Simulation summary

Q: What does rev-vdW-DF2 give for an ultrathin sheet of PtSSe (biaxial strain ε∥ = +1.6%) (remark: doubtful)?
A: The electron affinity is 4.30 eV.